Simulation summary

With DD-PBE0 on HSE06 geometries, we obtain for Ag on Si's site next to interstitial H in diamond cubic Si (Fd-3m) (charge -1, spin 1/2, about Cs symmetry, nucleus: Si with 3 Si at 2.31 to 2.32 Å and 1 Ag at 2.36 Å, 4.08 Å from the atom with the most spin) (remark: not fully relaxed; rough, as it's sensitive to the k-mesh; the isotropic part lacks core polarization) a ²⁹Si isotropic hf coupling (A_xx + A_yy + A_zz)/3 of 10.8 MHz and a b(²⁹Si) (A∥ = a + 2b) of -0.63 MHz.

With PBEsol on HSE06 geometries, we obtain for the Oᵢ–Vac(Si) center in 4H-silicon carbide (4H polytype, charge -1, spin 1/2, on the hexagonal site of Si, about Cs symmetry, nucleus: Si with 4 C at 1.87 to 1.90 Å, 4.56 Å from the atom with the most spin, mean of 2 alike) (remark: the isotropic part lacks core polarization) a ²⁹Si isotropic hf coupling (A_xx + A_yy + A_zz)/3 of -10.5 MHz and a b(²⁹Si) (A∥ = a + 2b) of -1.23 MHz.

With PBEsol on HSE06 geometries, we obtain for a Ti(Si) center in β-silicon nitride (P6₃/m, No. 176) (charge -1, spin 1/2, about Cs symmetry, nucleus: Si with 4 N at 1.68 to 1.76 Å, 3.0 Å from the atom with the most spin, mean of 2 alike) (remark: the isotropic part lacks core polarization) a ²⁹Si isotropic hf coupling (A_xx + A_yy + A_zz)/3 of -23.3 MHz and a b(²⁹Si) (A∥ = a + 2b) of 0.83 MHz.

With r2SCAN on HSE06 geometries, we obtain for a Cu(Si) center in zinc blende GeSi (an ordered alloy, charge 0, spin 1/2, about Cs symmetry, nucleus: Si with 4 Ge at 2.40 to 2.41 Å, 2.4 Å from the atom with the most spin) (remark: not the lowest state that a search found; not HSE06's ground state; probably depends on the cell's size; a mean over unlike nuclei or directions; sensitive to the k-mesh; the isotropic part lacks core polarization) a ²⁹Si isotropic hf coupling (A_xx + A_yy + A_zz)/3 of -12.7 MHz and a b(²⁹Si) (A∥ = a + 2b) of -3.69 MHz.

With r2SCAN on HSE06 geometries, we obtain for the Hᵢ–Al(Si) center in alpha-quartz silica (charge +1, spin 1/2, about C1 symmetry, nucleus: Si with 4 O at 1.59 to 1.67 Å, 1.67 Å from the atom with the most spin) (remark: HSE06, which gave the structure, may spread the hole too far; the isotropic part lacks core polarization) a ²⁹Si isotropic hf coupling (A_xx + A_yy + A_zz)/3 of 22.4 MHz and a b(²⁹Si) (A∥ = a + 2b) of -0.24 MHz.

With r2SCAN on HSE06 geometries, we obtain for C on N's site in Si2N2O (Cmc21) (charge 0, spin 1/2, about C1 symmetry, nucleus: Si with 1 O at 1.62 Å and 3 N at 1.71 to 1.73 Å, 4.42 Å from the atom with the most spin) (remark: the isotropic part lacks core polarization) a ²⁹Si isotropic hf coupling (A_xx + A_yy + A_zz)/3 of -5.88 MHz and a b(²⁹Si) (A∥ = a + 2b) of -0.62 MHz.

With r2SCAN on HSE06 geometries, we obtain for the Vac(Ga)–Si(Ga) center in InGaZnO₄ (IGZO) (P2/m, No. 10) (Ga and Zn ordered in rows, charge -1, spin 1/2, about C1 symmetry, nucleus: Si with 4 O at 1.60 to 1.68 Å, part of the defect, 5.35 Å from the atom with the most spin) (remark: this charge is never the stable one; the isotropic part lacks core polarization) a ²⁹Si isotropic hf coupling (A_xx + A_yy + A_zz)/3 of 0.09 MHz and a b(²⁹Si) (A∥ = a + 2b) of -0.08 MHz.